First-principles data

r2SCAN+rVV10 gives 1-hexene adsorbed on amorphous SiO2 surface with an OH density of 4.1 nm⁻² (1.45 nm² cell) (remark: not checked against measurements; one patch of a glass that a learned potential made; the slab has a lower form) a non-dissociative adsorption energy (negative if bound) of -0.80 eV.
optB88-vdW//rev-vdW-DF2 gives Al(CH3)3 adsorbed on Al/Sc-terminated Al3Sc(111) precovered with 16.4 Al per nm² (1.16 nm² cell) (remark: the same calculation in rev-vdW-DF2 missed its lab check on clean surfaces; the surface itself rearranges; an adsorbed state may be short-lived) a chemisorption or physisorption energy (negative if bound) of -1.23 eV and an E_ads − E_ads(clean surface), positive if weaker of -0.13 eV.
r2SCAN+rVV10 predicts that H2 adsorbed on a full inhibitor layer of aniline (bound by aniline + OH* → C6H6N* + H2O; 3.6 per nm²) on wurtzite CoO(0001) with 5.7 bridging OH per nm² (a model of native cobalt oxide) (1.40 nm² cell) (remark: this method missed its lab check on layers' densities and losses; includes a rearrangement of the surface; the reference surface relaxed to a lower form) has a non-dissociative adsorption energy (negative if bound) of -0.07 eV.
ωB97M-V/C-PCM//B3LYP-D4 predicts that H3PO4-mediated Si–O bond hydrolysis in Si(OSiH3)F2–OSiH3 (SiO2 cluster model) in water (3 further explicit waters, etchant at 1 mol/L, associative path) (remark: this method missed its lab check; the change with temperature is unreliable) has a log10 of the pseudo-first-order Eyring rate constant per bond in s⁻¹ at 80 °C and 1 mol/L etchant of 1.6 and a log10 of the pseudo-first-order Eyring rate constant per bond in s⁻¹ at 160 °C and 1 mol/L etchant of 1.6.
PBE0-D3(BJ)/SMD//B3LYP-D4 predicts that the Si–Si oxidation reaction between the HO2⁻ anion and the SiH2(SiH3)–SiH3 molecular cluster model of silicon in water (3 further explicit waters, etchant at 1 mol/L, an alternative to the lowest path found, multistep oxidation) (remark: this method missed its lab check) has a Gibbs free energy of activation ΔG‡ at 25 °C for the greatest climb from the reactants or any previously reached minimum of 52.5 kJ mol⁻¹.
scalar-relativistic MP2 predicts that an isolated neutral Li–Tc atom pair (lowest electronic state found, classical scattering by the repulsive part of the potential, by centre-of-mass energy) (remark: not checked against measurements) has a MTCS at 100 eV of 1.92 Å², a MTCS at 300 eV of 1.01 Å², a MTCS at 1000 eV of 0.443 Å² and a MTCS at 3000 eV of 0.170 Å².
B2GP-PLYP-D3(BJ)//ωB97X-D3(BJ) predicts that gaseous V(OH)2 (name: dihydroxovanadium) (remark: not checked against measurements) has an ionization energy without geometry relaxation of 7.77 eV, an adiabatic ionization energy (AIE) of 7.59 eV and a vertical EA of 0.03 eV.
hybrid DFT (HSE06) gives a Cl(i) center in YAG (Y3Al5O12) a closest chlorine–oxygen distance, charge state +3 of 1.63 Å and a closest chlorine–oxygen distance, charge state +1 of 1.66 Å.
r2SCAN+rVV10 gives a free-standing (101) film of 6 cation layers cut from tetragonal (P42/nmc) HfO2 (indexed on a 3.6 × 3.6 × 5.2 Å cell, bare, doped with 1 Ca for Hf and 1 O vacancy per 45 Å² cell, dopants in the middle layers) (remark: not checked against measurements; the doped film is only metastable; the k-mesh can miss a band edge) an ionization potential (IP) at the face with the higher vacuum level of 7.15 eV, an ionisation energy on the lower-vacuum-level side of 6.91 eV, an electron affinity χ on the side with the higher vacuum level of 2.55 eV, an electron affinity (EA) on the lower-vacuum-level side of 2.31 eV and a calculated E_gap (counting any surface states) of 4.6 eV.
r2SCAN+rVV10 predicts that the reaction Si-O + H2 → Si-H + H-O of one molecule with one Si-O bond in organosilicate glass (SiCOH) with CH3/Si = 1/3 (Si30C10O55H30 model) (at one 1.6 Å bond picked as typical, with the attacked Si bonded to 4 O, and the leaving O to 2 Si at an angle of 164° to the bond, in the product) (remark: the glass is a bond-switching model) has a net Bader charge of the silicon atom under attack of 3.13 e, a Bader charge on the leaving O atom of -1.47 e, a QTAIM charge of the molecule's attacking H atom of -0.65 e and an AIM charge on the hydrogen atom being transferred of 0.65 e.
hybrid DFT (HSE06) predicts that interstitial H in non-crystalline Ga-Zn oxide of metal ratio Ga:Zn = 2:1 (168-atom sample no. 2) (remark: a learned potential made the glass; not checked against measurements; the RPA puts such levels lower in energy) has a thermodynamic transition level (+1/-1) below E_C (most favorable site per charge state, only hydride configurations at q = -1) of -0.38 eV and a defect level +1/-1 below E_C (positive = below the CBM), with each charge state at its minimum-energy site of 0.04 eV.
r2SCAN molecular dynamics predicts that a recoiling Al atom in Al2O3 (corundum structure, bonded to 6 O, 190-atom cell at 0 K, kicked about 3° off [0001], 46° from pointing at a bonded neighbour, on a line that passes 0.1 Å from the Al atom 2.6 Å ahead) (remark: this method missed its lab check in oxides; from the kinematics of one head-on collision with a free atom) has a minimum xenon ion kinetic energy to reach the recoil threshold for any stable defect of 46.0 eV and a threshold electron energy for any lasting knock-on damage of 256 keV.
r2SCAN+rVV10 predicts that free-standing TiO2 in the rutile structure (P42/mnm, (101) slab, thickness = 6 cation layers) (2×1 cell, with 7 H2O taken up on each face per 50 Å² cell) (remark: not checked against measurements; some molecules are loosely bound and turn easily; sensitive to the arrangement of H) has a mean nearest-neighbor cation–anion distance in cation layer 1 from the face with higher E_vac of 1.938 Å, a mean nearest-neighbor cation–anion distance in cation layer 2 from the face with higher E_vac of 1.951 Å, a mean nearest-neighbor cation–anion distance in cation layer 3 from the face with higher E_vac of 1.953 Å, a mean nearest-neighbor cation–anion distance in cation layer 4 from the face with higher E_vac of 1.953 Å, a mean nearest-neighbor cation–anion distance in cation layer 5 from the face with higher E_vac of 1.952 Å and a mean nearest-neighbor cation–anion distance in cation layer 6 from the face with higher E_vac of 1.940 Å.
PBEsol ΔSCF on r2SCAN+rVV10 geometries predicts that a Si atom (in SiH; bonded to H, and to 2 Ru of the surface) of reacted SiH3Cl (split into SiH (on Ru), 2 × H (on Ru) and Cl (on Al and Ru)) on clean (110) surface of RuAl (coverage 1.00 per nm²) (remark: its lab check passed, but had no case like this; other products may be lower) has an E_B(Si 2p3/2) (E_F = 0, calibrated to one experimental line) of 99.34 eV.
DFT (r2SCAN) gives an O atom (bonded to 4 Zn; to 2 In and 3 Zn without the defect; 3.83 Å from the defect) at an O vacancy (charge 0; the missing O was bonded to 4 In; nearest metals In at 1.7 Å, In at 1.8 Å, In at 2.5 Å, Zn at 2.9 Å and In at 2.9 Å) in amorphous indium zinc oxide with an atomic In:Zn ratio of 1:2 (remark: not checked against measurements; a learned potential made the glass; includes a lasting rearrangement of the glass; with the core hole its sign may differ) an initial-state O 1s core-level binding energy shift relative to the O average in the defect-free film of 0.25 eV and an O 1s BE shift (initial state only, same atom, defective minus pristine) of -0.39 eV.
PBEsol (partly with r2SCAN force constants) + T-matrix and Boltzmann transport gives a Ta(Zn) center in ZnInGaO4 (R3m) (ordered model, charge +3, no free-carrier scattering, 1e20 defects/cm³) (remark: the same calculation in r2SCAN missed its lab check on dopants that give free carriers; the real, disordered material conducts heat much less well) a mean inverse phonon lifetime at 0.5 THz from the defect mass difference alone of 0.019 ns⁻¹, a mean inverse phonon lifetime at 1 THz from the defect mass difference alone of 0.40 ns⁻¹, a mean inverse phonon lifetime at 1.5 THz from the defect mass difference alone of 3.6 ns⁻¹, a mean inverse phonon lifetime at 2 THz from the defect mass difference alone of 54 ns⁻¹, a mean inverse phonon lifetime at 3 THz from the defect mass difference alone of 54 ns⁻¹ and a mean inverse phonon lifetime at 4 THz from the defect mass difference alone of 35 ns⁻¹.